Computed values

| Compound | Space group | Case | Functional | Remark | Result |
|---|---|---|---|---|---|
| monoclinic SrTi2O5 (strontium titanium oxide) | C2 | neutral O vacancy defect (VO) (site 5 of 8), supercell of 48 atoms | DFT-PBEsol | doubtful: the cell isn't fully relaxed | calculated largest energy gap near the Fermi level 1.794 eV; calculated ε(lowest unoccupied) − ε(highest occupied) 0.000 eV |
| Sr2Ir3AgSn4 | P-4m2 | neutral Ir-on-Sn antisite (site 2 of 3), 30-atom cell, from the pure elements | DFT-PBEsol | - | formation energy 1.79 eV |
| CaZrP2 (calcium zirconium phosphide) | - | film with its surfaces parallel to the (11-20) planes, film thickness ~9 Å, plane indexed on the ordered lattice, Mg replacing the outermost Ca atoms | HSE12s+SOC | - | calculated bandgap energy 0.18 eV |
| trigonal PdPtTe3Se | P3m1 | 2D sheet, layer count 2 | DFT (LDA) | doubtful | work function Φ 5.34 eV |
| monoclinic ordered AlP0.8As0.2 | Cm | neutral P vacancy defect (VP) (site 3 of 4), pure-element reservoirs, 50-atom supercell | DFT-r2SCAN | - | formation energy 4.85 eV |
| CdGa2Se2Te2 | C2 | Sb substituting for Te, 1 in 10 | r2SCAN+D4 | - | total spin moment ms of the cell 1 μB; largest local magnetic moment (spin contribution) 0.334 μB |
| tetragonal Sr4Zn intermetallic | I4/m | - | DFT-PBEsol | - | formation energy from the elements -0.04 eV/atom |
| orthorhombic WMo11 intermetallic | Immm | neutral W-on-Mo antisite (WMo) (site 2 of 5), 24-atom cell, Mo-rich growth conditions | mBEEF | doubtful: it includes the strain energy of another functional's geometry | formation energy 0.00 eV |
| Y2CuAl3 | P3m1 | (11-20) surface, 4.4 Å film | DFT-r2SCAN | - | DOS within ~0.2 eV of EF 0.792 states/eV per atom |
| (0 1 0) orthorhombic Y2SSe2 surface | Immm | 8.4 Å thick | DFT-HSE06 | - | calculated lowest direct band-gap energy E_dir 2.305 eV |
| In3ScO6 | R-3 | - | DFT-PBEsol | - | volume 12.7 Å³/atom |
| (11-20) rhombohedral Sn2Pb3STe4 surface | R3m | 6.7 Å thick | vdW-DF2 | doubtful: it includes the strain energy of another functional's geometry | surface energy 0.39 J m-2 |
| tetragonal Y2CoNi4Ge3 (yttrium cobalt nickel germanide) | P-4m2 | As replacing Ge (AsGe) (5-fold site), 1/9 substitution | BEEF-vdW | - | DOS within ~0.4 eV of EF 0.798 states/eV per atom; degree of spin polarisation around EF -20.70 %; largest local magnetic moment (spin contribution) 1.663 μB |
| Nb4NiPt3Si8 | I-42m | - | DFT-PBEsol | - | DOS within ~0.4 eV of EF 0.486 states/eV per atom; mixing enthalpy with respect to P4/nmm NbNiSi2 and P4/nmm NbPtSi2 -3.865 meV per atom |
| KBrF6 | R-3m | (11-20) surface, 7.7 Å film | HISS+SOC | - | calculated bandgap energy 5.78 eV |
| (1 0 0) tetragonal Sc5SiTe4 surface | I4/m | 13.6 Å thick | DFT-PBEsol | - | DOS within ~0.2 eV of EF 0.651 states/eV per atom |